| crystal | space group | method | remark | electron effective mass [m_e] |
|---|---|---|---|---|
| Li3NbO4 | Imm2 | WC | - | 0.70 |
| Cs3H2F | Immm | r2SCAN meta-GGA | doubtful | 0.78 |
| O4SiTi | P6_3mc | r2SCAN meta-GGA | - | 2.95 |
| GeMg2N4Si | I-4 | r2SCAN+D3(BJ) | - | 0.62 |
| CdNa2SnTe4 | I-4 | r2SCAN+D3(BJ)-ATM | - | 0.29 |
| GaHLiSb | P3m1 | TASK | - | 0.29 |
| BaO6SeW | P3 | MS0 | - | 1.63 |
| Zn2C3 | C2/m | GGA-PBEsol | - | 0.87 |